Calculated properties

trigonal Br1 Ce2 I1 Si2 (P3m1) by r2SCAN+rVV10 => magnitude of the spin contribution to the cerium magnetic moment in the presence of SOC 0.92 Bohr magnetons
CsNpI6 (R-3m) by r2SCAN+U => magnitude of the spin contribution to the neptunium magnetic moment in the presence of SOC 3.00 Bohr magnetons, magnitude of the spin contribution to the iodine magnetic moment in the presence of SOC 0.11 Bohr magnetons
trigonal Cr1 O6 Pu1 Tl1 (P-31c) by r2SCAN => magnitude of the spin contribution to the chromium magnetic moment in the presence of SOC 2.14 Bohr magnetons, magnitude of the spin contribution to the plutonium magnetic moment in the presence of SOC 2.23 Bohr magnetons, total spin magnetic moment with spin-orbit coupling 4.83 μB per formula unit
orthorhombic Mn2 Sn1 Te4 (Pnma) by r2SCAN+rVV10 => magnitude of the spin contribution to the manganese magnetic moment in the presence of SOC 4.40 Bohr magnetons
tetragonal Au1 Cr1 Cu1 Mn1 (I-4m2) by r2SCAN => magnitude of the spin contribution to the chromium magnetic moment in the presence of SOC 3.52 Bohr magnetons, magnitude of the spin contribution to the manganese magnetic moment in the presence of SOC 3.94 Bohr magnetons, total spin magnetic moment with spin-orbit coupling 0.19 μB per formula unit
monoclinic Co1 I4 Rb1 Tl1 (P21/m) by r2SCAN+U+rVV10 => magnitude of the spin contribution to the cobalt magnetic moment in the presence of SOC 2.57 Bohr magnetons
half-Heusler ZrCoSn by r2SCAN => magnitude of the spin contribution to the cobalt magnetic moment in the presence of SOC 1.21 Bohr magnetons
HfNb2Te4Se2 (P3m1) by r2SCAN+rVV10 => magnitude of the spin contribution to the niobium magnetic moment in the presence of SOC 0.62 Bohr magnetons, total spin magnetic moment with spin-orbit coupling 1.78 μB per formula unit
orthorhombic Co1 F6 Li1 Tl2 (Immm) by r2SCAN+U => magnitude of the spin contribution to the cobalt magnetic moment in the presence of SOC 3.13 Bohr magnetons
Mn2Rh3Ir2 (C2/m) by r2SCAN => magnitude of the spin contribution to the manganese magnetic moment in the presence of SOC 3.61 Bohr magnetons
rhombohedral Ag2 Pd2 Pt1 (R-3m) by r2SCAN => magnitude of the spin contribution to the palladium magnetic moment in the presence of SOC 0.15 Bohr magnetons, magnitude of the spin contribution to the platinum magnetic moment in the presence of SOC 0.19 Bohr magnetons, total spin magnetic moment with spin-orbit coupling 0.47 μB per formula unit
triclinic Co1 Ni4 Pt7 (P-1) by r2SCAN => magnitude of the spin contribution to the cobalt magnetic moment in the presence of SOC 2.16 Bohr magnetons, magnitude of the spin contribution to the nickel magnetic moment in the presence of SOC 0.94 Bohr magnetons, total spin magnetic moment with spin-orbit coupling 7.79 μB per formula unit
U3Ru4Al12 (P63/mmc) by r2SCAN => magnitude of the spin contribution to the uranium magnetic moment in the presence of SOC 1.92 Bohr magnetons
KCuAm2Se4 (Cmcm) by r2SCAN+rVV10 => magnitude of the spin contribution to the copper magnetic moment in the presence of SOC 0.13 Bohr magnetons, magnitude of the spin contribution to the americium magnetic moment in the presence of SOC 5.82 Bohr magnetons, total spin magnetic moment with spin-orbit coupling 11.72 μB per formula unit
monoclinic Cl7 In3 Np1 (Cm) by r2SCAN+U => magnitude of the spin contribution to the neptunium magnetic moment in the presence of SOC 2.76 Bohr magnetons, total spin magnetic moment with spin-orbit coupling 2.87 μB per formula unit
tetragonal Al1 B2 Ir5 Mn2 (P4/mbm) by r2SCAN => magnitude of the spin contribution to the manganese magnetic moment in the presence of SOC 4.02 Bohr magnetons
cubic F6 Fr2 Li1 Mo1 (Fm-3m) by r2SCAN+U => magnitude of the spin contribution to the molybdenum magnetic moment in the presence of SOC 1.78 Bohr magnetons, total spin magnetic moment with spin-orbit coupling 3.00 μB per formula unit
trigonal Cl6 Li1 Na1 Re1 (P-31c) by r2SCAN => magnitude of the spin contribution to the rhenium magnetic moment in the presence of SOC 1.79 Bohr magnetons
trigonal F6 Na1 Pu1 V1 (P-31c) by r2SCAN+U => magnitude of the spin contribution to the plutonium magnetic moment in the presence of SOC 4.28 Bohr magnetons, magnitude of the spin contribution to the vanadium magnetic moment in the presence of SOC 2.26 Bohr magnetons, total spin magnetic moment with spin-orbit coupling 7.86 μB per formula unit
rhombohedral N8 Na4 Np3 Tc1 (R-3m) by r2SCAN => magnitude of the spin contribution to the neptunium magnetic moment in the presence of SOC 1.69 Bohr magnetons, magnitude of the spin contribution to the technetium magnetic moment in the presence of SOC 1.58 Bohr magnetons
triclinic Br8 I1 Rb2 (P-1) by r2SCAN+rVV10 => magnitude of the spin contribution to the iodine magnetic moment in the presence of SOC 0.18 Bohr magnetons
tetragonal Mg1 Ni1 Pt2 (P4/mmm) by r2SCAN => magnitude of the spin contribution to the nickel magnetic moment in the presence of SOC 0.88 Bohr magnetons, magnitude of the spin contribution to the platinum magnetic moment in the presence of SOC 0.19 Bohr magnetons, total spin magnetic moment with spin-orbit coupling 1.16 μB per formula unit
monoclinic Co1 I4 Tl2 (P21/m) by r2SCAN+U+rVV10 => magnitude of the spin contribution to the cobalt magnetic moment in the presence of SOC 2.56 Bohr magnetons
Ti2CrIr5 (Pbam) by r2SCAN => magnitude of the spin contribution to the chromium magnetic moment in the presence of SOC 2.76 Bohr magnetons, total spin magnetic moment with spin-orbit coupling 2.95 μB per formula unit
tetragonal Ga3 Ir4 La2 Mn1 (P-4m2) by r2SCAN => magnitude of the spin contribution to the manganese magnetic moment in the presence of SOC 3.73 Bohr magnetons
C15 UOs2 by r2SCAN => magnitude of the spin contribution to the uranium magnetic moment in the presence of SOC 1.64 Bohr magnetons, total spin magnetic moment with spin-orbit coupling 1.74 μB per formula unit
trigonal Cl6 In1 Na1 Ta1 (P-31c) by r2SCAN+rVV10 => magnitude of the spin contribution to the tantalum magnetic moment in the presence of SOC 0.54 Bohr magnetons, total spin magnetic moment with spin-orbit coupling 0.98 μB per formula unit
Gd3Pt (Pnma) by r2SCAN => magnitude of the spin contribution to the gadolinium magnetic moment in the presence of SOC 7.24 Bohr magnetons, total spin magnetic moment with spin-orbit coupling 23.59 μB per formula unit
Sc4CoPt (C2/c) by r2SCAN => magnitude of the spin contribution to the scandium magnetic moment in the presence of SOC 0.16 Bohr magnetons, magnitude of the spin contribution to the cobalt magnetic moment in the presence of SOC 0.52 Bohr magnetons
orthorhombic F11 Nb2 Ra1 (Ibam) by r2SCAN => magnitude of the spin contribution to the niobium magnetic moment in the presence of SOC 0.24 Bohr magnetons, total spin magnetic moment with spin-orbit coupling 1.00 μB per formula unit
orthorhombic Mn3 Pt4 Rh1 (Cmmm) by r2SCAN => magnitude of the spin contribution to the manganese magnetic moment in the presence of SOC 3.97 Bohr magnetons, magnitude of the spin contribution to the rhodium magnetic moment in the presence of SOC 0.45 Bohr magnetons, total spin magnetic moment with spin-orbit coupling 4.58 μB per formula unit
Rb2MnI5 (I4mm) by r2SCAN+U+rVV10 => magnitude of the spin contribution to the manganese magnetic moment in the presence of SOC 4.28 Bohr magnetons, total spin magnetic moment with spin-orbit coupling 4.05 μB per formula unit